{"compound": "B6As5Sb", "space_group": "Cm, #8", "system": "at the lattice parameters of B6P5Sb", "method": "GFN1-xTB (tight binding)", "direction-averaged hole mass mh (harmonic mean) [mₑ]": 0.213}
{"compound": "Ga4Al3P6As", "space_group": "R3m", "system": "-0.5% biaxial strain in the (10-10) plane", "method": "r2SCAN meta-GGA", "direction-averaged hole mass mh (harmonic mean) [mₑ]": 0.356, "E(ε) − E(0) [meV/atom]": 0.644, "average in-plane stress (tensile positive) [GPa]": -0.934}